First-principles data

Hg₃Cd₅S₈ [P3m1, No. 156] | PET-MAD-S 1.6+D3(BJ) (machine-learned potential) | average volume per atom 25.3 Å3/atom
TaP [Pnma] | HSE | average volume per atom 15.9 Å3/atom
CuNiTe [F4̄3m, No. 216] | MACE-MPA-0 (machine-learned potential) | average volume per atom 16.7 Å3/atom
Nb4C2SiSn [P-6m2] | PET-OMAD-S (machine-learned potential) | average volume per atom 14.6 Å3/atom